At the N12 level, rhombohedral Al<sub>2</sub>GaInO<sub>6</sub> [No. 160] shows a mean electronic relative permittivity of 3.664, a long-wavelength refractive index (mean over directions) of 1.914 and a birefringence (extraordinary less ordinary index) of -0.036.

At the r2SCAN level, rhombohedral LiNbS<sub>3</sub> [No. 161] (remark: doubtful) shows a mean electronic relative permittivity of 11.84 and a long-wavelength refractive index (mean over directions) of 3.441.

According to PBEsol, Cd2Zn6S5Se3 [P3m1] (remark: doubtful) has a mean electronic relative permittivity of 6.790, a mean lattice thermal conductivity at 300 K of 4.592 W/(m K), a lattice thermal conductivity across the c axis at 300 K of 5.341 W/(m K), a lattice thermal conductivity along the c axis at 300 K of 3.095 W/(m K), a mean lattice thermal conductivity at 300 K with a single isotope of each element of 4.733 W/(m K) and a long-wavelength refractive index (mean over directions) of 2.606.

At the PBEsol level, monoclinic Au<sub>2</sub>Br<sub>4</sub>CsRb<sub>5</sub> [No. 12] shows a mean electronic relative permittivity of 2.990 and a long-wavelength refractive index (mean over directions) of 1.729.

According to EV93, monoclinic AsCd<sub>2</sub>ClI<sub>2</sub>Mg [No. 6] has a mean electronic relative permittivity of 4.617 and a long-wavelength refractive index (mean over directions) of 2.149.

According to r2SCAN+D3(BJ), monoclinic O<sub>2</sub>Zr [No. 12] (lattice fixed to that of TiO<sub>2</sub>) has a mean electronic relative permittivity of 4.213 and a long-wavelength refractive index (mean over directions) of 2.053. Measurements on unstrained O2Zr (cubic, Fm-3m) find a refractive index of 2.18 (at 589 nm, cubic zirconia). Measurements on unstrained O2Zr (phase not stated) find an electronic permittivity of 4.8 (from refractive index squared).

At the r2SCAN level, RbNaLiH3 [Imm2] shows a mean electronic relative permittivity of 2.913 and a long-wavelength refractive index (mean over directions) of 1.707.

At the SOGGA11 level, scheelite-type SrMoO4 [I41/a] shows a mean electronic relative permittivity of 3.385, a long-wavelength refractive index (mean over directions) of 1.840 and a birefringence (extraordinary less ordinary index) of 0.005. When it is measured, the refractive index is 1.94 (scheelite, single crystal).

At the LDA level, cubic HLaO [No. 216] shows a mean electronic relative permittivity of 5.021, a long-wavelength refractive index (mean over directions) of 2.241 and a birefringence (extraordinary less ordinary index) of 0.000.

At the r2SCAN level, monoclinic Al<sub>3</sub>O<sub>6</sub>P<sub>2</sub>Sc<sub>3</sub> [No. 12] shows a mean electronic relative permittivity of 6.918 and a long-wavelength refractive index (mean over directions) of 2.630.

At the r2SCAN level, monoclinic AcAg<sub>2</sub>LaSe<sub>4</sub> [No. 10] shows a mean electronic relative permittivity of 7.644 and a long-wavelength refractive index (mean over directions) of 2.765.

At the r2SCAN+D4 level, FrNaTe [P4/nmm] shows a mean electronic relative permittivity of 4.155, a long-wavelength refractive index (mean over directions) of 2.038 and a birefringence (extraordinary less ordinary index) of -0.023.

At the PBEsol level, orthorhombic HgS<sub>4</sub>SeZn<sub>4</sub> [No. 44] (remark: doubtful) shows a mean electronic relative permittivity of 7.173, a mean lattice thermal conductivity at 300 K of 3.812 W/(m K), a mean lattice thermal conductivity at 300 K with a single isotope of each element of 3.936 W/(m K) and a long-wavelength refractive index (mean over directions) of 2.678.

At the LDA level, rhombohedral Cs<sub>2</sub>Ge<sub>2</sub>O<sub>3</sub> [No. 166] (remark: doubtful) shows a mean electronic relative permittivity of 4.952 and a long-wavelength refractive index (mean over directions) of 2.225.

At the r2SCAN level, orthorhombic AuCsMgSe<sub>2</sub> [No. 67] (lattice fixed to that of CsMgAuTe<sub>2</sub>) shows a mean electronic relative permittivity of 4.048 and a long-wavelength refractive index (mean over directions) of 2.012.

According to N12, rhombohedral CsH<sub>3</sub>Mg [No. 166] has a mean electronic relative permittivity of 3.579, a long-wavelength refractive index (mean over directions) of 1.892 and a birefringence (extraordinary less ordinary index) of 0.000.